Calculated properties

formula; symmetry; functional; magnetization [T]; spin polarization at the Fermi level [%]
KCr2TiO8; C2/m; r²SCAN+U; 0.063; 100
Sr3Mn2IrO9; P-3m1; r²SCAN+U; 0.32; 100